{"compound": "Br4 Cl3 Te1 V3", "space_group": "P1, #1", "method": "r2SCAN+U+rVV10", "fully spin-polarised energy range at the top of the valence band [eV]": 0.32, "spin splitting between the conduction band edges [eV]": 1.30}
{"compound": "Ba1 Fe1 S5 Sm2", "space_group": "I4/mcm, #140", "method": "DFT-r2SCAN", "fully spin-polarised energy range at the top of the valence band [eV]": 0.66, "spin splitting between the conduction band edges [eV]": 0.31}
{"compound": "N4 Pu2 Sr1 Zn1", "space_group": "Cmcm, #63", "method": "DFT-r2SCAN", "fully spin-polarised energy range at the top of the valence band [eV]": 1.11, "spin splitting between the conduction band edges [eV]": 0.94}
{"compound": "Tl3Y3USe8", "space_group": "R-3m", "method": "r2SCAN+rVV10", "fully spin-polarised energy range at the top of the valence band [eV]": 0.03, "spin splitting between the conduction band edges [eV]": 0.79}